{"formula": "tetragonal Fr5CuO2Po", "sg": "P4/mmm, #123", "xc": "PBEsol0", "theoretical widest gap near the Fermi level [eV]": 2.034, "theoretical gap between filled and empty levels [eV]": 2.034}
{"formula": "rhombohedral FrBe2BO3F2", "sg": "R32, #155", "xc": "HSE06", "theoretical widest gap near the Fermi level [eV]": 7.283, "theoretical gap between filled and empty levels [eV]": 7.283}
{"formula": "tetragonal VCr4Ir5", "sg": "P4/mmm, #123", "case": "Co dopant on an Ir site (Co_Ir) (site 3 of 3), x_Co = 20%", "xc": "TPSS", "density of states within about 0.4 eV of the Fermi level [states/eV per atom]": 1.066}
{"formula": "monoclinic YInSe3", "sg": "P2_1/m, #11", "xc": "GGA-PBEsol", "volume [Å³ per atom]": 29.3}